Calculated properties

1. CdLaOP (R$\bar{3}$m, No. 166): r²SCAN crystal density 6.064 g/cm³, average distance from each atom to its closest neighbor 2.454 angstrom, lattice parameter along the a axis 4.192 angstrom, cell parameter along the c axis 32.20 angstrom, ⟨d⟩ from the Cd site to its 4 NNs 2.637 angstrom
2. Ca$_2$O$_8$Si$_3$ (C2/m, No. 12): B3PW91 strong-absorption onset (α = 10 μm⁻¹) 8.126 eV, reflectance at 589 nm 6.706 %, n(589 nm) 1.699, 589 nm extinction coefficient 0.000, n(193 nm) 1.858, 193 nm extinction coefficient 0.000